Compound & Symmetry & System & Theory & Remark & Result \\
\hline
NaCdSb & Pnma, no. 62 & - & r²SCAN & - & magnetic moment per atom 0.0 μ_B/atom \\
LaO(O₂) & Pmmn, no. 59 & - & r²SCAN+rVV10 & the magnetic order is undecided & largest atomic magnetic moment 0.33 Bohr magnetons; magnetisation μ_0M 0.22 T; energy gain of the FM state over the most stable alternative spin configuration 0.0 meV per magnetic atom \\
TcPt₂ & P3̄m1, no. 164 & - & optB86b-vdW & - & magnetic moment per atom 0.0 μ_B/atom \\
Hf₃Bi & Pm3̄n, no. 223 & - & r²SCAN+rVV10 & - & V/N 22 A^3/atom \\
Pb₆TiO₈ & P2₁, no. 4 & - & r²SCAN & - & crystallographic density D_x 7.98 g/cm3; energy relative to competing phases 52 meV atom⁻¹; cohesive energy 4.58 eV per atom \\
PbBi₃ & R3̄m, no. 166 & - & r²SCAN+rVV10 & - & ΔH_f 0.1 eV per atom \\
Li2BiSbSe4 & P2/m & - & r²SCAN+rVV10 & - & crystallographic density D_x 5.86 g/cm3; energy relative to competing phases 6 meV atom⁻¹; cohesive energy 3.18 eV per atom \\
Fe2Co3NiAlSi & R3m & - & r²SCAN & - & magnetic moment per atom 1.4 μ_B/atom \\
Al7O3(PO4)5 & P1 & - & r²SCAN & - & bulk modulus K 32 GPa \\
MgTcGaAl₃ & P6₃22, no. 182 & - & r²SCAN & - & cohesive energy 3.74 eV per atom; electronic density of states at the Fermi level N(E_F) 0.269 per eV per atom \\
ZnAlSbTe & R3m & compare: mixture & LDA & - & volume in the local-density approximation 27.72 A^3/atom; E_f (LDA) -0.265 eV per atom \\
HgCdS₄ & P2₁/c, no. 14 & carriers: holes, per-atom: 0.1 & r²SCAN & - & superconducting T_c at 0.1 holes/atom (r2SCAN) 0.5 K; r2SCAN superconducting transition temperature from anisotropic theory with 0.1 holes per atom 0.7 K; e-ph coupling parameter for 0.1 doped holes per atom using the r²SCAN functional 0.39; r2SCAN logarithmically averaged phonon energy ħω_log at a doping of 0.1 holes per atom 16.2 meV \\